First-principles data

| formula | system | method | remark | result |
|---|---|---|---|---|
| gas-phase dissociative electron attachment e⁻ + Hf(OMe) → Hf + OCH3⁻ | - | ωB97M-V//ωB97X-D3(BJ) | not checked against measurements; an atom's spin-orbit lowering may be too small | thermochemical threshold E_th(0 K) 3.69 eV |
| the first intermediate in the aqueous cleavage of the Si-Ge bond of Si(GeH3)2F-GeH3 (a cluster model of SiGe) by F⁻ | 3 further explicit waters, etchant at 1 mol/L, associative path; at this point: adduct | B3LYP-D4/C-PCM | - | distance between the central Si and the leaving Ge 2.395 Å |
| pseudomorphic W on Ir(111) | - | r2SCAN+rVV10 | - | minimum principal heteroepitaxial strain from its own bcc (110) lattice (positive for tension) -14.3 %; higher principal coherency strain in the film, against its own bcc (110) (positive if tensile) 5.0 %; biaxial strain ε vs. fcc (111) at equal volume per atom (tensile > 0) -3.7 % |
| chlorine incorporated in place of oxygen in an amorphous In-Zn-O network (In-to-Zn ratio of 1 to 2) | charge +1, as a chloride ion, with Cl bonded to Zn at 2.33 Å, Zn at 2.51 Å, In at 2.70 Å | DFT-r2SCAN | a learned potential made the glass | wavenumber of the highest harmonic normal mode of the defect in a frozen host 266 cm^-1; atoms-in-molecules (AIM) charge on that chlorine atom -0.68 e |